Computed values

* Pb2AlTaO6 (Fm-3m, #225): DFT-LDA computed VBM–CBM gap 2.6 eV
* SrCaGe2Se4 (P2/m, #10), under biaxial strain of +1.2% in the (001) plane: DD-r2SCANH computed VBM–CBM gap 2.1 eV
* AuFeO2 (R-3m, #166): HSE06 hybrid DFT (remark: doubtful) computed VBM–CBM gap 0.9 eV
* CoN (F-43m): vdW-DF computed VBM–CBM gap 0.0 eV
* W2Ru2CuAl3 (P4mm, #99): HSE06 hybrid DFT computed VBM–CBM gap 0.0 eV
* In5AlAs3Bi3 (P3m1, #156): LDA (VWN) computed VBM–CBM gap 0.0 eV
* In4AlP3N2 (Cm): HSE06 hybrid DFT computed VBM–CBM gap 0.3 eV
* gamma-InSe (R3m), at 3 GPa: B1WC computed VBM–CBM gap 1.2 eV [experiment: InSe (γ, R3m) at ambient pressure: band gap 1.29 eV]